{"formula": "CH3C(CH2)NCCHN adsorbate on the Al/Co-terminated CoAl(110) facet", "xc": "rev-vdW-DF2", "longest intra-adsorbate C-C bond length [angstrom]": 1.51, "max. C-N bond length (adsorbate) [angstrom]": 1.41}
{"formula": "non-crystalline Ga2O3", "case": "interstitial H (charge 0; as H on metal; nearest metals Ga at 1.8 Å, Ga at 2.5 Å, Ga at 2.5 Å, Ga at 2.8 Å and Ga at 3.0 Å)", "xc": "HSE06 on r2SCAN geometries", "remark": "not checked against measurements; a learned potential made the glass; this form is never the stable one in HSE06", "standard deviation of the full EPR spectrum due to In, Ga and H hyperfine splittings [mT]": 18.9, "standard deviation of the complete electron paramagnetic resonance line shape from hyperfine coupling to all indium, gallium and hydrogen nuclei but the single largest contributor [mT]": 9.0, "unpaired-spin participation ratio relative to the cell size (about 180 atoms)": 0.019}
{"formula": "GaN", "sg": "P63mc", "case": "wurtzite-type, compressed along [2-1-10] with transverse and shear stresses relaxed to zero", "xc": "r2SCAN", "remark": "past the first instability in r2SCAN", "d_min(Ga–N) at peak stress (neighbor pairs of the unstrained lattice) [angstrom]": 1.91, "maximum Ga–N bond length at peak stress (bonds as defined in the unstrained crystal) [angstrom]": 1.91}
{"formula": "bare NiAl(110)", "case": "C atom (bonded to 3 H and Zn; one of 2 alike) of intact adsorbed ZnMe2, coverage 1.08 per nm²", "xc": "PBEsol ΔSCF on r2SCAN+rVV10 geometries", "remark": "not checked against measurements; at best metastable, as a reacted form is lower", "core-level C 1s binding-energy shift (relative to C bonded to 3 H and Zn in gaseous ZnMe2, after adding the adsorbate-free surface's work function) [eV]": -1.96}
{"formula": "tetragonal P42/nmc Hf0.5Zr0.5O2", "case": "polar-phase (101) in-plane lattice, ε_∥ = -2%, this phase in its lowest-energy epitaxial orientation, single quasirandom Hf16Zr16O64 supercell", "xc": "r2SCAN", "remark": "not checked against measurements", "min(a_pc, b_pc, c_pc) [angstrom]": 4.950, "intermediate axis length of the pseudocubic unit cell [angstrom]": 5.104, "length of the longest pseudocubic cell edge [angstrom]": 5.234}
{"formula": "amorphous In-Ga-O with In:Ga = 1:1", "case": "O atom (bonded to 1 In and 2 Ga; 2.90 Å from the defect) at an O vacancy (charge +2; the missing O was bonded to 2 In and 1 Ga; nearest metals In at 2.1 Å, Ga at 2.5 Å, In at 2.6 Å, In at 3.2 Å and In at 3.3 Å)", "xc": "r2SCAN", "remark": "not checked against measurements; a learned potential made the glass; includes a lasting rearrangement of the glass; without the cell's charged background, about 0.2 eV higher per unit of positive charge; with the core hole its sign may differ", "initial-state O 1s core-level shift (CLS) from the mean O binding energy in the defect-free film [eV]": 0.30, "O 1s binding energy shift without final-state effects, relative to the same atom in the absence of the defect [eV]": 0.30}
{"formula": "AuAl", "sg": "P21/m", "case": "Au_Al–V_Al defect complex, β = 92°", "xc": "PBEsol + transition-state theory with r2SCAN vibrations", "remark": "the same calculation in r2SCAN missed its lab check on diffusion in compounds; a lower path may exist", "log10 of the defect's own diffusion coefficient in cm²/s at 300 °C across (001)": -10.6}
{"formula": "amorphous In-Ga-Zn oxide (In:Ga:Zn = 2:3:1)", "case": "O atom (bonded to 1 In and 2 Ga at 1.90 to 2.10 Å), defect-free, quenched sample 2", "xc": "r2SCAN", "remark": "such values missed their lab check; a learned potential made the glass", "¹⁷O quadrupole coupling C_Q (eQV_zz/h) [MHz]": 3.81, "electric field gradient asymmetry parameter": 0.59}